Computed values

Au2AgPt3Ca3Sr3 (space group C2) | DFT-LDA (remark: doubtful: it includes the strain energy of another functional's geometry) | energy of mixing from SrCaPtAu and SrCaPtAg in the Amm2 structure -1.133 meV/atom